RuNiAl12 (Amm2, #38) | r2SCAN meta-GGA | lattice constant a 8.765 Å | lattice constant b 7.468 Å | lattice constant c 6.502 Å
YB4 (P4/mbm, #127), Ca(Y) center, 1 out of 8 | optB88-vdW | density of states within about 0.4 eV of the Fermi level 0.124 states/eV per atom
cubic perovskite KNiF3, Sr(K) center, 1 out of 6 | DFT (PBEsol) | substitution energy -1.92 eV
Y3Rh2Sn, (101) slab, ca. 10 Å thick, in the ordered crystal's own setting, outermost Rh sites occupied by Ir | HSE06 hybrid DFT | density of states within about 0.2 eV of the Fermi level 0.442 states/eV per atom